| crystal | space group | case | theory | remark | result |
|---|---|---|---|---|---|
| Sr3Ga2SnGe (strontium gallium tin germanide) | Imm2 | - | PET-OMat-S (machine-learned potential) | - | bulk modulus 36 GPa |
| Ca4O8SiTi | Cmmm | - | rigid-ion Morse (force field) | - | lowest optical phonon at the zone centre (negative if imaginary) -61.67 cm⁻¹ |
| LaCoIr intermetallic | Imma | 20 GPa | MACE-MPA-0 (machine-learned potential) | - | lowest optical phonon at the zone centre (negative if imaginary) 87.57 cm⁻¹ |
| β-MoSi2 | P6222 | -1.5% uniaxial strain along [0001] | PBEsol | - | energy relative to the unstrained cell 3.666 meV/atom; uniaxial stress, positive in tension -5.963 GPa |
| Cs2La2Se3Te | P3m1 | biaxial ε_∥ = +2%, (11-20) plane | HSE06 | - | strain normal to the (11-20) plane -1.251 % |
| Ag2CdTiSSe3 | Amm2 | - | PBEsol | - | energy of formation -0.5 eV/atom |
| Cr6WSi | Pm-3 | - | r2SCAN+rVV10 | - | density of states within about 0.2 eV of the Fermi level 0.881 states/eV per atom |
| VNb2CN2 | P-3m1 | - | AM05 | doubtful: it includes the strain energy of another functional's geometry | energy of formation -1.1 eV/atom |